First-principles data

Crystal; Space group; Method; Result
GaMg₂O₆Sb; R3; r2SCAN; "average self-force constant of Mg 185 N/m; average self-force constant of Ga 248 N/m; average self-force constant of Sb 602 N/m; average self-force constant of O 234 N/m"
Ce₂N₆PaSr₃; C2/m; r2SCAN; "average self-force constant of Sr 102 N/m; average self-force constant of Ce 185 N/m; average self-force constant of Pa 323 N/m; average self-force constant of N 88 N/m"
GeNSc₃; P4/mbm; r2SCAN; "average self-force constant of Sc 144 N/m; average self-force constant of Ge 96 N/m; average self-force constant of N 176 N/m"
Ba₂BiO₆Y; C2/m; r2SCAN; "average self-force constant of Ba 86 N/m; average self-force constant of Y 251 N/m; average self-force constant of Bi 490 N/m; average self-force constant of O 145 N/m"